First-principles data

Ba3SiS3O2 (space group Cmm2) by PBEsol+D4 (remark: doubtful) -> direction-averaged hole mass m_h (harmonic mean) 0.623 mₑ